Computed values

Compound	Symmetry	Theory	Volumetric elastic modulus [GPa]	Elastic shear modulus [GPa]	Elastic modulus [GPa]
Ba(OH)2·H2O	#6	r2SCAN+rVV10	45	16	42
TiMn	Pm-3m	r2SCAN	75	60	143
GdPaPt2	Amm2	r2SCAN	133	36	99
Al8Fe4Lu	#139	r2SCAN	122	90	217